First-principles data

Crystal  Space group  System  Method  Remark  Substitutional energy [eV]
Al2MnSi  P63/mmc  Sn replacing Al, site fraction 1/16  LDA  doubtful: it includes the strain energy of another functional's geometry  1.13
B20 SiTc  -  Zn replacing Si, site fraction 1/16  r²SCAN+SOC  doubtful: it includes the strain energy of another functional's geometry  1.55
L12 Ir3Ti  Pm-3m  Y replacing Ti, site fraction 1/8  r2SCAN  -  1.60
ordered Ga0.25Al0.75Sb  Cc  Mg replacing Al (site 1 of 3), site fraction 1/12  PBEsol  -  0.33